{"compound": "amorphous InGaZnO4 cooled from the melt at 3 K/ps", "system": "In atom (neighbours O at 2.02, 2.03, 2.14, 2.26 and 2.61 Å; nearest metal Ga at 3.16 Å; 4.32 Å from the defect) at an O vacancy (charge +1; the missing O was bonded to 3 Ga; nearest metals Ga at 1.8 Å, Ga at 2.0 Å, Ga at 2.4 Å, Ga at 2.8 Å and Zn at 3.4 Å)", "method": "LAK on r2SCAN geometries", "remark": "a learned potential made the glass; this form is never the stable one in HSE06", "l = 0 component of the spin population in the atom's PAW augmentation sphere [electrons]": -0.001, "on-site p spin magnetisation within the PAW radius [electrons]": -0.001, "d-orbital spin population in the atom's PAW sphere [electrons]": 0.000}